Computed values

[SevenNet-0 (machine-learned potential)] Ni12MgSi3 (P4/mmm): V/N = 11 Å3/atom
[MACE-MPA-0 (machine-learned potential)] V6WPd (Cmmm): V/N = 14 Å3/atom